Relaxed structures from a DFT study of SiHCl2 adsorbed on Si-terminated TaSi2(10-12) precovered with 11.8 Si per nm²

They can include metastable forms and reference structures, such as a clean host or a free molecule. Learned potentials proposed many of the starting structures, and made any amorphous part.

A slab (Cl2HSi79Ta27), relaxed in rev-vdW-DF2 with the first 45 atoms held:
109
Lattice="14.3049 0 0 -4.6427 10.6756 0 0 0 27.5" pbc="T T F"
Si 10.787 1.638 6
Si 6.519 2.264 6.038
Si -0.298 5.197 6
Si 9.74 5.822 6.038
Si 2.923 8.755 6
Si -1.344 9.381 6.038
Si 13.721 0.529 6.488
Si 2.636 4.087 6.488
Si 5.857 7.646 6.488
Ta 8.317 0.564 6.88
Si 4.068 1.101 6.86
Ta 11.538 4.123 6.88
Si 7.289 4.66 6.86
Ta 0.454 7.681 6.88
Si 10.509 8.218 6.86
Ta 0.257 3.004 7.31
Ta 3.478 6.563 7.31
Ta 6.698 10.121 7.31
Ta 1.67 0.107 7.74
Ta 4.891 3.665 7.74
Ta 8.112 7.224 7.74
Si 9.069 3.049 7.759
Si -2.015 6.607 7.759
Si 1.205 10.166 7.759
Si 12.182 1.921 8.132
Si 1.098 5.48 8.132
Si 4.319 9.038 8.132
Si 6.761 2.045 8.581
Si 2.493 2.671 8.62
Si 9.981 5.604 8.581
Si 5.714 6.229 8.62
Si -1.103 9.162 8.581
Si 8.935 9.788 8.62
Si 9.695 0.936 9.069
Si -1.389 4.494 9.069
Si 1.831 8.053 9.069
Si 0.042 1.508 9.442
Si 3.263 5.067 9.442
Si 6.483 8.625 9.442
Ta 4.291 0.971 9.461
Ta 7.512 4.53 9.461
Ta 10.733 8.088 9.461
Ta 10.536 3.411 9.891
Ta -0.548 6.97 9.891
Ta 2.672 10.528 9.891
Si 5.047 3.468 10.304
Si 8.242 7.006 10.286
Ta 4.082 7.636 10.334
Si -2.83 10.559 10.286
Ta 11.937 0.52 10.357
Ta 0.861 4.083 10.354
Si 8.181 2.298 10.716
Si 11.39 5.868 10.668
Si 0.302 9.411 10.696
Si 5.971 6.02 11.137
Si 9.188 9.603 11.14
Si 2.75 2.48 11.156
Si 12.788 3.105 11.196
Si 4.904 10.144 11.181
Si 1.69 6.641 11.287
Si 5.678 1.356 11.632
Si 8.891 4.884 11.637
Si -2.155 8.421 11.658
Ta 3.552 4.946 12.027
Ta 0.315 1.404 12.052
Si 10.372 1.937 12.146
Si -0.735 5.496 12.128
Ta 6.77 8.495 12.099
Si 2.471 9.004 12.098
Ta 9.72 7.372 12.332
Ta 3.225 0.231 12.367
Ta 6.512 3.806 12.409
Ta 11.102 4.501 12.843
Ta 7.845 0.886 12.934
Si 4.267 7.367 12.949
Si 12.12 0.293 13.024
Si 1.209 3.898 12.981
Ta 0.055 8.04 12.956
Si 4.203 2.643 13.249
Si -3.688 9.723 13.247
Si 7.403 6.18 13.296
Si 0.892 10.429 13.531
Si 12.862 2.653 13.65
Si 8.943 3.262 13.67
Si -2.437 6.876 13.703
Si 5.273 10.175 13.659
Si 1.865 1.673 14.187
Si 5.15 5.195 14.236
Si 2.379 8.015 14.443
Si 8.49 8.683 14.352
Si 0.198 5.797 14.476
Si 2.562 5.623 14.612
Si 9.356 6.324 14.728
Si 6.015 7.665 14.726
Si -1.31 9.791 14.748
Si 13.897 0.491 14.786
Si 6.93 3.054 14.875
Si -1.735 4.409 15.159
Si 6.811 0.791 15.411
Si 3.565 2.696 15.549
Si 3.783 9.742 15.519
Si 10.164 4.257 15.588
Si -1.235 7.576 15.583
Si 4.566 0.616 16.132
Si 3.995 4.889 16.387
Cl 1.139 8.8 18.341
Si -0.049 10.502 18.331
Cl -1.987 10.002 18.85
H 5.124 0.732 19.386

A slab (Cl2HSi79Ta27), relaxed in rev-vdW-DF2 with the first 45 atoms held:
109
Lattice="14.3049 0 0 -4.6427 10.6756 0 0 0 27.5" pbc="T T F"
Si 10.787 1.638 6
Si 6.519 2.264 6.038
Si -0.298 5.197 6
Si 9.74 5.822 6.038
Si 2.923 8.755 6
Si -1.344 9.381 6.038
Si 13.721 0.529 6.488
Si 2.636 4.087 6.488
Si 5.857 7.646 6.488
Ta 8.317 0.564 6.88
Si 4.068 1.101 6.86
Ta 11.538 4.123 6.88
Si 7.289 4.66 6.86
Ta 0.454 7.681 6.88
Si 10.509 8.218 6.86
Ta 0.257 3.004 7.31
Ta 3.478 6.563 7.31
Ta 6.698 10.121 7.31
Ta 1.67 0.107 7.74
Ta 4.891 3.665 7.74
Ta 8.112 7.224 7.74
Si 9.069 3.049 7.759
Si -2.015 6.607 7.759
Si 1.205 10.166 7.759
Si 12.182 1.921 8.132
Si 1.098 5.48 8.132
Si 4.319 9.038 8.132
Si 6.761 2.045 8.581
Si 2.493 2.671 8.62
Si 9.981 5.604 8.581
Si 5.714 6.229 8.62
Si -1.103 9.162 8.581
Si 8.935 9.788 8.62
Si 9.695 0.936 9.069
Si -1.389 4.494 9.069
Si 1.831 8.053 9.069
Si 0.042 1.508 9.442
Si 3.263 5.067 9.442
Si 6.483 8.625 9.442
Ta 4.291 0.971 9.461
Ta 7.512 4.53 9.461
Ta 10.733 8.088 9.461
Ta 10.536 3.411 9.891
Ta -0.548 6.97 9.891
Ta 2.672 10.528 9.891
Si 5.048 3.462 10.304
Si 8.242 7.006 10.283
Ta 4.08 7.64 10.336
Si -2.829 10.556 10.285
Ta 11.938 0.519 10.356
Ta 0.862 4.082 10.359
Si 8.186 2.293 10.715
Si 11.391 5.865 10.667
Si 0.3 9.412 10.7
Si 5.97 6.023 11.132
Si 9.19 9.601 11.136
Si 2.75 2.475 11.154
Si 12.788 3.104 11.191
Si 4.903 10.145 11.174
Si 1.689 6.65 11.293
Si 5.673 1.349 11.64
Si 8.899 4.883 11.631
Si -2.149 8.414 11.66
Ta 3.544 4.949 12.041
Ta 0.312 1.396 12.052
Si 10.373 1.937 12.149
Si -0.741 5.494 12.123
Ta 6.768 8.495 12.102
Si 2.448 9.021 12.096
Ta 9.723 7.372 12.321
Ta 3.224 0.221 12.365
Ta 6.523 3.803 12.404
Ta 11.104 4.499 12.845
Ta 7.845 0.894 12.934
Si 4.27 7.398 12.941
Si 12.141 0.292 13.016
Si 1.187 3.869 12.989
Ta 0.057 8.04 12.955
Si 4.206 2.647 13.243
Si -3.678 9.72 13.239
Si 7.436 6.186 13.283
Si 12.865 2.649 13.642
Si 5.293 10.22 13.642
Si 0.872 10.45 13.605
Si 8.938 3.265 13.672
Si -2.449 6.875 13.7
Si 1.889 1.655 14.188
Si 5.214 5.28 14.152
Si 8.506 8.69 14.344
Si 2.459 5.725 14.493
Si 0.117 5.77 14.472
Si 2.412 8.099 14.457
Si 9.357 6.35 14.736
Si 6.033 7.675 14.723
Si 13.908 0.481 14.79
Si 6.894 2.976 14.83
Si -1.24 9.808 14.781
Si -1.762 4.357 15.187
Si 6.771 0.753 15.437
Si 3.832 9.815 15.497
Si 3.719 2.383 15.553
Si 10.128 4.269 15.584
Si -1.25 7.587 15.571
Si 3.89 4.66 16.015
Si 4.643 0.376 16.488
Si 4.634 5.553 18.043
Cl 6.705 5.626 17.981
Cl 3.89 7.467 18.307
H 4.26 4.769 19.25

A slab (Cl2HSi79Ta27), relaxed in rev-vdW-DF2 with the first 45 atoms held:
109
Lattice="14.3049 0 0 -4.6427 10.6756 0 0 0 27.5" pbc="T T F"
Si 10.787 1.638 6
Si 6.519 2.264 6.038
Si -0.298 5.197 6
Si 9.74 5.822 6.038
Si 2.923 8.755 6
Si -1.344 9.381 6.038
Si 13.721 0.529 6.488
Si 2.636 4.087 6.488
Si 5.857 7.646 6.488
Ta 8.317 0.564 6.88
Si 4.068 1.101 6.86
Ta 11.538 4.123 6.88
Si 7.289 4.66 6.86
Ta 0.454 7.681 6.88
Si 10.509 8.218 6.86
Ta 0.257 3.004 7.31
Ta 3.478 6.563 7.31
Ta 6.698 10.121 7.31
Ta 1.67 0.107 7.74
Ta 4.891 3.665 7.74
Ta 8.112 7.224 7.74
Si 9.069 3.049 7.759
Si -2.015 6.607 7.759
Si 1.205 10.166 7.759
Si 12.182 1.921 8.132
Si 1.098 5.48 8.132
Si 4.319 9.038 8.132
Si 6.761 2.045 8.581
Si 2.493 2.671 8.62
Si 9.981 5.604 8.581
Si 5.714 6.229 8.62
Si -1.103 9.162 8.581
Si 8.935 9.788 8.62
Si 9.695 0.936 9.069
Si -1.389 4.494 9.069
Si 1.831 8.053 9.069
Si 0.042 1.508 9.442
Si 3.263 5.067 9.442
Si 6.483 8.625 9.442
Ta 4.291 0.971 9.461
Ta 7.512 4.53 9.461
Ta 10.733 8.088 9.461
Ta 10.536 3.411 9.891
Ta -0.548 6.97 9.891
Ta 2.672 10.528 9.891
Si 5.047 3.468 10.303
Si 8.242 7.006 10.286
Ta 4.082 7.636 10.334
Si -2.83 10.559 10.287
Ta 11.937 0.52 10.357
Ta 0.861 4.083 10.354
Si 8.181 2.298 10.715
Si 11.39 5.868 10.668
Si 0.302 9.41 10.697
Si 5.97 6.02 11.137
Si 9.188 9.603 11.14
Si 2.75 2.481 11.156
Si 12.788 3.105 11.196
Si 4.904 10.144 11.181
Si 1.689 6.641 11.288
Si 5.678 1.357 11.631
Si 8.891 4.884 11.637
Si -2.154 8.421 11.659
Ta 3.552 4.947 12.027
Ta 0.315 1.404 12.052
Si 10.371 1.937 12.145
Si -0.736 5.497 12.127
Ta 6.77 8.495 12.099
Si 2.47 9.003 12.098
Ta 9.72 7.372 12.332
Ta 3.225 0.231 12.369
Ta 6.512 3.807 12.408
Ta 11.101 4.5 12.843
Ta 7.845 0.886 12.931
Si 4.267 7.368 12.949
Si 12.118 0.293 13.023
Si 1.21 3.899 12.98
Ta 0.055 8.04 12.959
Si 4.203 2.645 13.249
Si -3.689 9.724 13.247
Si 7.402 6.18 13.295
Si 0.893 10.43 13.533
Si 12.862 2.652 13.651
Si 8.942 3.261 13.669
Si -2.439 6.873 13.705
Si 5.273 10.175 13.658
Si 1.867 1.679 14.186
Si 5.15 5.196 14.236
Si 2.382 8.019 14.444
Si 8.488 8.683 14.35
Si 0.2 5.79 14.473
Si 2.564 5.627 14.615
Si 9.355 6.323 14.727
Si 6.016 7.666 14.727
Si -1.316 9.785 14.748
Si 13.895 0.492 14.782
Si 6.93 3.058 14.877
Si -1.737 4.407 15.159
Si 6.811 0.796 15.406
Si 3.57 2.697 15.55
Si 3.782 9.748 15.52
Si 10.16 4.255 15.588
Si -1.234 7.573 15.583
Si 4.562 0.61 16.125
Si 4 4.89 16.389
Cl 1.257 8.814 18.276
Si 0.162 10.577 18.341
H -1.091 10.292 19.091
Cl 5.878 1.313 19.4

A slab (Cl2HSi79Ta27), relaxed in rev-vdW-DF2 with the first 45 atoms held:
109
Lattice="14.3049 0 0 -4.6427 10.6756 0 0 0 27.5" pbc="T T F"
Si 10.787 1.638 6
Si 6.519 2.264 6.038
Si -0.298 5.197 6
Si 9.74 5.822 6.038
Si 2.923 8.755 6
Si -1.344 9.381 6.038
Si 13.721 0.529 6.488
Si 2.636 4.087 6.488
Si 5.857 7.646 6.488
Ta 8.317 0.564 6.88
Si 4.068 1.101 6.86
Ta 11.538 4.123 6.88
Si 7.289 4.66 6.86
Ta 0.454 7.681 6.88
Si 10.509 8.218 6.86
Ta 0.257 3.004 7.31
Ta 3.478 6.563 7.31
Ta 6.698 10.121 7.31
Ta 1.67 0.107 7.74
Ta 4.891 3.665 7.74
Ta 8.112 7.224 7.74
Si 9.069 3.049 7.759
Si -2.015 6.607 7.759
Si 1.205 10.166 7.759
Si 12.182 1.921 8.132
Si 1.098 5.48 8.132
Si 4.319 9.038 8.132
Si 6.761 2.045 8.581
Si 2.493 2.671 8.62
Si 9.981 5.604 8.581
Si 5.714 6.229 8.62
Si -1.103 9.162 8.581
Si 8.935 9.788 8.62
Si 9.695 0.936 9.069
Si -1.389 4.494 9.069
Si 1.831 8.053 9.069
Si 0.042 1.508 9.442
Si 3.263 5.067 9.442
Si 6.483 8.625 9.442
Ta 4.291 0.971 9.461
Ta 7.512 4.53 9.461
Ta 10.733 8.088 9.461
Ta 10.536 3.411 9.891
Ta -0.548 6.97 9.891
Ta 2.672 10.528 9.891
Si 5.048 3.462 10.304
Si 8.243 7.006 10.283
Ta 4.08 7.64 10.338
Si -2.829 10.556 10.285
Ta 11.938 0.519 10.357
Ta 0.862 4.082 10.359
Si 8.187 2.293 10.715
Si 11.391 5.866 10.667
Si 0.3 9.412 10.701
Si 5.971 6.023 11.131
Si 9.19 9.602 11.137
Si 2.751 2.475 11.153
Si 12.788 3.104 11.192
Si 4.903 10.145 11.177
Si 1.688 6.65 11.292
Si 5.674 1.349 11.64
Si 8.9 4.882 11.63
Si -2.15 8.415 11.66
Ta 3.543 4.948 12.036
Ta 0.313 1.396 12.052
Si 10.373 1.938 12.15
Si -0.741 5.495 12.123
Ta 6.769 8.496 12.103
Si 2.447 9.023 12.097
Ta 9.723 7.372 12.322
Ta 3.224 0.223 12.367
Ta 6.525 3.802 12.402
Ta 11.105 4.499 12.845
Ta 7.844 0.893 12.937
Si 4.268 7.394 12.944
Si 12.138 0.293 13.018
Si 1.188 3.87 12.989
Ta 0.056 8.041 12.956
Si 4.206 2.649 13.247
Si -3.678 9.721 13.24
Si 7.436 6.184 13.283
Si 12.866 2.65 13.642
Si 5.29 10.215 13.645
Si 0.87 10.453 13.607
Si 8.938 3.265 13.675
Si -2.448 6.875 13.7
Si 5.211 5.276 14.143
Si 1.891 1.66 14.19
Si 8.508 8.692 14.344
Si 2.462 5.723 14.488
Si 0.119 5.771 14.472
Si 2.407 8.097 14.455
Si 9.358 6.35 14.737
Si 6.033 7.67 14.721
Si 13.908 0.485 14.79
Si 6.89 2.972 14.826
Si -1.241 9.81 14.783
Si -1.762 4.358 15.186
Si 6.767 0.751 15.441
Si 3.827 9.809 15.505
Si 3.72 2.394 15.561
Si 10.128 4.269 15.584
Si -1.249 7.588 15.571
Si 3.898 4.674 16.015
Si 4.638 0.382 16.493
Cl 6.738 5.486 18.004
Si 4.676 5.698 17.966
H 4.373 7.152 18.061
Cl 3.868 4.771 19.624

A slab (Cl2HSi79Ta27), relaxed in rev-vdW-DF2 with the first 45 atoms held:
109
Lattice="14.3049 0 0 -4.6427 10.6756 0 0 0 27.5" pbc="T T F"
Si 10.787 1.638 6
Si 6.519 2.264 6.038
Si -0.298 5.197 6
Si 9.74 5.822 6.038
Si 2.923 8.755 6
Si -1.344 9.381 6.038
Si 13.721 0.529 6.488
Si 2.636 4.087 6.488
Si 5.857 7.646 6.488
Ta 8.317 0.564 6.88
Si 4.068 1.101 6.86
Ta 11.538 4.123 6.88
Si 7.289 4.66 6.86
Ta 0.454 7.681 6.88
Si 10.509 8.218 6.86
Ta 0.257 3.004 7.31
Ta 3.478 6.563 7.31
Ta 6.698 10.121 7.31
Ta 1.67 0.107 7.74
Ta 4.891 3.665 7.74
Ta 8.112 7.224 7.74
Si 9.069 3.049 7.759
Si -2.015 6.607 7.759
Si 1.205 10.166 7.759
Si 12.182 1.921 8.132
Si 1.098 5.48 8.132
Si 4.319 9.038 8.132
Si 6.761 2.045 8.581
Si 2.493 2.671 8.62
Si 9.981 5.604 8.581
Si 5.714 6.229 8.62
Si -1.103 9.162 8.581
Si 8.935 9.788 8.62
Si 9.695 0.936 9.069
Si -1.389 4.494 9.069
Si 1.831 8.053 9.069
Si 0.042 1.508 9.442
Si 3.263 5.067 9.442
Si 6.483 8.625 9.442
Ta 4.291 0.971 9.461
Ta 7.512 4.53 9.461
Ta 10.733 8.088 9.461
Ta 10.536 3.411 9.891
Ta -0.548 6.97 9.891
Ta 2.672 10.528 9.891
Si 5.048 3.469 10.303
Si 8.243 7.006 10.287
Ta 4.082 7.636 10.334
Si -2.831 10.558 10.285
Ta 11.936 0.52 10.358
Ta 0.861 4.083 10.353
Si 8.181 2.297 10.718
Si 11.39 5.868 10.669
Si 0.302 9.411 10.695
Si 5.971 6.02 11.137
Si 9.188 9.603 11.14
Si 2.75 2.481 11.155
Si 12.788 3.105 11.197
Si 4.903 10.144 11.181
Si 1.69 6.64 11.286
Si 5.679 1.357 11.631
Si 8.891 4.884 11.638
Si -2.155 8.421 11.66
Ta 3.553 4.947 12.024
Ta 0.316 1.405 12.051
Si 10.371 1.938 12.146
Si -0.736 5.497 12.125
Ta 6.77 8.495 12.1
Si 2.47 9.004 12.097
Ta 9.721 7.372 12.334
Ta 3.225 0.232 12.364
Ta 6.514 3.806 12.409
Ta 11.102 4.501 12.844
Ta 7.843 0.884 12.938
Si 4.268 7.365 12.95
Si 12.123 0.294 13.024
Si 1.212 3.898 12.979
Ta 0.055 8.04 12.955
Si 4.203 2.644 13.244
Si -3.688 9.725 13.247
Si 7.403 6.179 13.296
Si 0.891 10.429 13.528
Si 12.864 2.653 13.653
Si 8.943 3.261 13.675
Si -2.436 6.873 13.711
Si 5.276 10.177 13.658
Si 1.866 1.674 14.186
Si 5.151 5.193 14.237
Si 2.377 8.007 14.438
Si 8.49 8.685 14.353
Si 0.202 5.792 14.468
Si 2.566 5.615 14.614
Si 9.354 6.324 14.73
Si 6.016 7.663 14.728
Si -1.314 9.795 14.745
Si 13.899 0.494 14.788
Si 6.926 3.048 14.875
Si -1.736 4.412 15.158
Si 6.805 0.788 15.421
Si 3.574 2.69 15.542
Si 3.78 9.741 15.508
Si 10.163 4.257 15.591
Si -1.223 7.582 15.582
Si 4.559 0.608 16.135
Si 3.998 4.88 16.388
Si 4.378 0.085 18.403
Cl 2.345 0.086 18.793
H 0.28 9.44 18.82
Cl 5.31 1.536 19.539
